Computed values

compound; symmetry; case; functional; remark; result
wurtzite GaN(0001) film sandwiched between Ta-terminated TaC(111) electrodes under short-circuit conditions; -; monodomain film 8 cation layers thick, rock-salt-type TaC strained into registry with it; r2SCAN+rVV10; "not checked against measurements; an interface reacted; a band edge is near the Fermi level in r2SCAN+rVV10, so carriers may spill into the film"; out-of-plane electric field in the film (negative when opposite to the polarization) -1.7 MV/cm
gallium phosphide; F4̄3m; Sn on Ga's site at the intrinsic stacking fault on (111), net charge +1 e; HSE06 on r2SCAN geometries (VASP); "not checked against measurements; uncertain by about 0.005 eV from the potential step across the fault"; dopant segregation energy at the site closest to the fault plane, taken from the side of the polar fault with the lower dopant energy, negative values meaning segregation is favored -0.030 eV
bare (0001) face of ruthenium; -; "reaction [CH3S]* + Ru(tmm)(CO)3 → [CH3S]Ru(tmm)(CO)2* + CO (Ru(tmm)(CO)3 = tricarbonyl(trimethylenemethane)ruthenium) at a full inhibitor layer of methanethiol (bound by MeSH → CH3S* + ½ H2; 6.3 per nm²), less one molecule per cell,, A = 1.57 nm² per cell"; rev-vdW-DF2//r2SCAN+rVV10; "not checked against measurements; a spectator ligand has slipped on or left its metal"; E(adsorbed products) − E(separated reactants) -0.29 eV
gaseous RuH2(PF3)2⁺; -; rearranged, cation of: dihydridobis(trifluorophosphine)ruthenium; ωB97M-V//ωB97X-D3(BJ); -; GS spin multiplicity 2
gaseous AsHF2; -; name: difluoroarsine; ωB97M-V//ωB97X-D3(BJ); -; ΔE_relax (cation, neutral geometry → cation geometry) -0.36 eV
a-In–Ga–Zn–O with cation ratio In:Ga:Zn = 10:1:1; -; "Ga atom (neighbours O at 1.79, 1.84 and 1.85 Å; H at 1.63 Å; nearest metal In at 3.11 Å; 1.63 Å from the defect) at an O vacancy holding one H (charge +1; as H on metal; the missing O was bonded to 2 In and 1 Ga; nearest metals Ga at 2.0 Å, In at 2.4 Å, In at 2.7 Å, In at 3.1 Å and In at 3.3 Å)"; LAK ΔSCF on r2SCAN geometries; "not checked against measurements; a learned potential made the glass; without the cell's charged background, about 0.2 eV higher per unit of positive charge"; gallium 2p core-level binding energy minus its mean value in the film without defects 0.04 eV
diamond cubic Si; Fd-3m; vacancy of Si next to a vacancy of Si, charge -1, spin 1/2, about Cs symmetry, nucleus: Si with 3 Si at 2.37 to 2.44 Å, 4.36 Å from the atom with the most spin, mean of 2 alike; DD-PBE0 on HSE06 geometries; "the ground state is unsure; may not be the lowest state of this charge; may be spin-contaminated; not the lowest state that a search found; the isotropic part lacks core polarization"; "A_iso(²⁹Si) -127 MHz; anisotropic ²⁹Si hyperfine constant b (A∥ = a + 2b) -5.57 MHz"
monoclinic HfO2; P21/c; Zr on Hf's site next to a vacancy of O, on the O site with 4 Hf neighbours at a mean 2.20 Å, net spin 1 μB at charge -1 and 0 μB at charge -2; DD-r2SCAN + one-dimensional multiphonon theory with HSE06 coupling; "the spin is unsure; such values missed their lab check badly, and real capture can be far faster"; electron capture cross section by direct multiphonon emission at 300 K for the defect in charge state -1 1.6e-16 cm²
W/a-HfO₂/W junction with (110)-oriented electrodes; -; model's only Hf atom bonded to four O and three W in the amorphous HfO2 in a stack; PBEsol on r2SCAN geometries; "atoms' shifts narrowly missed their lab check; one small model of the interface; the stack has a lower, rebuilt form; the shift's zero is unsure by a few tenths of an eV; the frozen core made Hf's shifts 21% too large in test molecules"; initial-state Hf 4f binding-energy shift (relative to the mean line 3 to 5.5 Å from the metal in the amorphous HfO2) -0.22 eV
bare α-Al₂O₃ (0001) substrate; -; C atom (bonded to 3 H and C) of intact adsorbed EtCOOH, at a coverage of 0.73/nm²; HSE06 ΔSCF on r2SCAN+rVV10 geometries; "not checked against measurements; at best metastable, as a reacted form is lower"; core-level C 1s binding-energy shift (relative to C bonded to 3 H and C in gaseous EtCOOH) -0.10 eV
gaseous Te(OH)2⁺; -; doublet, cation of: dihydroxotellurium; ωB97X-D3(BJ); -; "zero-point energy 0.707 eV; lowest harmonic vibrational wavenumber 133 cm-1; largest harmonic wavenumber 3784 cm-1"
Au(111) (clean surface); -; ordered monolayer of the carboxylic acid C9H18O2 (R-COOH → RCOO* + ½ H2, R = octyl), packing density 3.92 molecules/nm², 2 per supercell; rev-vdW-DF2; "this kind of calculation missed its lab check; such changes were mostly too negative; without the herringbone reconstruction"; ΔΦ -0.87 eV
free-standing (100) slab of nonpolar orthorhombic (Pbcn) ZrO₂ with 6 cation layers; -; indexed to lattice parameters 5.0, 5.6 and 5.2 Å, clean slab with relaxed in-plane lattice vectors, areas of the bulk-truncated slab; r2SCAN on r2SCAN+rVV10 geometries; not checked against measurements; bulk energy of the parent phase with respect to monoclinic P21/c bulk 125.9 meV per cation
a-Si₃N₄ with 4.3 NH₂/nm² and 4.3 NH/nm²; -; "reaction [C6H4S]H* + RuO4 → [C6H4S]ORuO2(OH)* at a full inhibitor layer of benzenethiol (bound by PhSH + NH2* → C6H5S* + NH3; 3.4 per nm²), less one molecule per cell,, in-plane cell area 1.16 nm², pressure of the gas 10 Pa"; transition-state theory on rev-vdW-DF2//r2SCAN+rVV10; "not checked against measurements; from a constrained structure, not a true saddle; its edge-sharing tetrahedra may be unusually reactive; one patch of a glass that a learned potential made; the slab has a lower form; the true top may be higher; with estimated vibrations"; "Arrhenius activation energy of the reaction from the adsorbed state at 250 °C 0.73 eV; log10 of the rate constant from the adsorbed state in s⁻¹ at 250 °C 4.3; log10 of the rate constant of the reverse reaction in s⁻¹ at 250 °C -2.0; log10 of the fraction of impinging molecules that react at 250 °C -8.3"
Al(CH₃)₃···CH₃OH precursor complex on the gas-phase protolysis pathway to Al(CH₃O)(CH₃)₂ + CH₄; -; S = 0; ωB97M-V//ωB97X-D3(BJ); not checked against measurements; relative enthalpy ΔH at 298 K (isolated reactants taken as zero) -79.3 kJ mol⁻¹
nitrogen substituting for oxygen in amorphous InGaZnO₄ with a low density of 4.75 g/cm³; -; threefold O site in the pristine host, with Zn at 2.06 Å and In at 2.07 and 2.09 Å; r²SCAN; "a learned potential made the glass; not checked against measurements, and a related check on crystals missed; a single hole may be bound too weakly; one site in one model"; "charge-state transition level (+/0) under the CBM 1.03 eV; charge-state transition level (0/−) under the CBM 0.39 eV; charge-state transition level (+/0) referenced to the VBM 0.05 eV; charge-state transition level (0/−) referenced to the VBM 0.69 eV"
cubic indium oxide; -; Sn_In defect, charge +1, on the In site with 6 O at 2.18 Å, atom: In with 6 O at 2.12 to 2.27 Å, 3.4 Å from the defect; r²SCAN; -; "net Bader charge on In in the ground state 1.93 e; In Bader charge variation ΔQ with respect to the perfect lattice 0.00 e"
gas-phase dissociative electron attachment e⁻ + AlMe2(NEtMe) → AlMe(NEtMe) + CH3⁻; -; -; B2GP-PLYP-D3(BJ)//ωB97X-D3(BJ); not checked against measurements; thermochemical threshold E_th(0 K) 3.54 eV
crystalline Si₃Ge (P-4m2) with 7.5×10²⁰ cm⁻³ of Sn impurities at 6.25% Ge-site occupancy; -; ordered-alloy model without spin-orbit coupling, periodic arrangement of neutral dopant atoms, undoped bulk r2SCAN cell dimensions; r²SCAN; not checked against measurements; "energy of the conduction valley at 0.33 of the way from Γ to Z relative to the band edge (undoped host) 0.189 eV; change on doping in the energy of the conduction valley at 0.33 of the way from Γ to Z relative to the band edge 0.006 eV"
α-quartz SiO₂(0001) surface at a geminal hydroxyl coverage of 9.7 nm⁻²; -; "C atom (bonded to 3 H and In; one of 3 alike) of intact adsorbed InMe3, at a coverage of 0.70/nm²"; r2SCAN+rVV10; -; "bonded C–H distance 1.09 Å; bonded C–In distance 2.18 Å; height z (z = 0 at the top heavy atom of the adsorbate-free surface) 2.0 Å"
the gas-phase dissociative electron attachment e⁻ + EtOH → CH3CHOH⁻ + H; -; parent molecule: ethanol; B2GP-PLYP-D3(BJ)//ωB97X-D3(BJ); not checked against measurements; thermochemical threshold E_th(0 K) 4.29 eV
krypton–molybdenum neutral-atom pair in isolation; -; zero of energy at infinitely separated atoms, lowest electronic state obtained; scalar-relativistic LDA; not checked against measurements; "E_int at R = 1.3 Å 55.03 eV; E_int at R = 1.4 Å 36.88 eV; E_int at R = 1.5 Å 24.53 eV; E_int at R = 1.6 Å 16.29 eV; E_int at R = 1.8 Å 7.118 eV; E_int at R = 2 Å 3.166 eV"
the reaction Ta(CH3CH(CH2)CH3)Br4* → TaBr4* + CH3CH(CH2)CH3* on Al-terminated Al3Ta(110); -; -; harmonic transition-state theory on rev-vdW-DF2; "this method missed its lab check on barriers; the barrier may be too low, as DFT didn't follow the whole path"; "decadic logarithm of the forward rate coefficient in s⁻¹ at 200 °C 11.4; decadic logarithm of the forward rate coefficient in s⁻¹ at 300 °C 11.6; decadic logarithm of the forward rate coefficient in s⁻¹ at 400 °C 11.7; common logarithm of the rate constant of the back reaction in s⁻¹ per site, at 300 °C and unit coverages 0.2"
platinum dialuminide; Fm3̄m; Al on Pt's site paired with one Pt vacancy; RPBE; not checked against measurements; E_b for Pt vacancy and Al on Pt's site (energy released on pairing) -0.03 eV
MoF6 adsorbed on bare θ-TaN(0001), ending in Ta; -; coverage 1.12 per nm², intact; vdW-DF2; "the same calculation in r2SCAN+rVV10 missed its lab check; partly dissociated, with a bond stretched by over 18%; the surface is metastable, as it has a lower form; at best metastable, as a reacted form is lower in r2SCAN+rVV10"; adsorption energy (negative if bound) -3.71 eV
Cu; Fm-3m; in biaxial tension in (100), equal strains in the plane, free along its normal; GGA-PBEsol; -; "true stress averaged over the two in-plane directions at ε_biax = 0.8% 1.07 GPa; true stress averaged over the two in-plane directions at ε_biax = 2% 2.33 GPa; true stress averaged over the two in-plane directions at ε_biax = 4% 3.53 GPa; true stress averaged over the two in-plane directions at ε_biax = 5% 3.73 GPa; true stress averaged over the two in-plane directions at ε_biax = 6% 3.63 GPa; true stress averaged over the two in-plane directions at ε_biax = 8% 2.79 GPa"
dissociation of gaseous Sn(SiH₃) into Sn and SiH₃; -; -; r2SCAN-D4//ωB97X-D3(BJ); "not checked against measurements; an atom's spin-orbit lowering may be too small"; bond dissociation energy at 0 K 2.09 eV
electron-impact dissociative attachment of SiClBr₂ gas forming SiClBr and Br⁻; -; -; r2SCAN-D4//ωB97X-D3(BJ); not checked against measurements; thermochemical threshold E_th(0 K) -0.85 eV
gas-phase ion-pair dissociation e⁻ + POBr₃ → PBr₃⁺ + O⁻ + e⁻; -; -; PBE0-D3(BJ)//ωB97X-D3(BJ); not checked against measurements; thermochemical threshold E_th(0 K) 12.82 eV
silicon carbide; P6₃mc; triple Shockley stacking fault (5,3) on (0001), 4H polytype, Zhdanov notation read towards the Si face, fault repeat distance 60 Å; HSE06 on r2SCAN geometries; -; "calculated bandgap narrowing 0.586 eV; valence-band offset relative to the perfect crystal (positive when the edge is higher) 0.037 eV; CBM shift relative to the perfect crystal -0.549 eV; calculated bandgap of the fault-free crystal 3.139 eV"
gaseous Sn(C7H5O2)2 (C7H5O2 has SMILES O=c1cccccc1[O-]); -; from the crystal with space group P-1, 2 formula units per primitive cell; rev-vdW-DF2; -; "permanent electric dipole moment (μ) 3.97 D; mean Sn-O bond length 2.235 Å"
gaseous Ru(N2)⁺; -; quartet, cation of: (dinitrogen)ruthenium; ωB97X-D3(BJ); -; "stockholder (Hirshfeld) charge on Ru 0.83 e; Hirshfeld charge on the dinitrogen ligand 0.17 e; unpaired spin population on ruthenium from Hirshfeld analysis 2.96; Hirshfeld spin population on the dinitrogen ligand 0.04"